Within r²SCAN+rVV10, Mo(C6H6)2 on amorphous SiO2 with 2.1 trimethylsiloxy (OSiMe3) and 2.1 OH groups per nm² (adsorbed without dissociation, 0.69/nm²) (remark: not checked against measurements; one small patch, and a learned potential made the glass; the surface is metastable, as it has a lower form) is found to have an adsorption energy (negative if bound) of -0.89 eV.

SiBr4 on fluorinated α-Al2O3(0001) with 15.3 bridging F/nm² (adsorbed without dissociation, 0.73/nm²) was studied in RPBE-D3//r²SCAN+rVV10 (remark: not checked against measurements), where its adsorption energy (negative if bound) equals -0.40 eV.